Computed values

Crystal, Symmetry, System, Theory, Remark, Result
ZnCdTe2, "P-4m2, tetragonal", aluminum incorporated on the zinc sublattice (Al_Zn), r²SCAN+rVV10 with HSE06 band edges, -, transition level ε(+/0) measured from the VBM 1.80 eV; donor ionization energy (+/0) 0.01 eV
Re6Se7I4, R3c, "Re vacancy, site 18b at 0.16 0.02 0.57", HSE, further charges may be stable, transition level ε(+/0) measured from the VBM 0.39 eV; donor ionization energy (+/0) 2.10 eV; acceptor ionization energy (0/-) 1.20 eV; transition level ε(0/-) measured down from the CBM 1.29 eV; transition level ε(-/2-) measured from the VBM 1.87 eV; transition level ε(-/2-) measured down from the CBM 0.62 eV